Calculated properties

We ran MS0 on Ti2WNi in P4/mmm and found that its calculated band gap is 0.0 eV.

When ordered Zr3Se1.5S0.5 in Amm2, orthorhombic is calculated with r2SCAN+D3(BJ), the volume is 21 Å³/atom.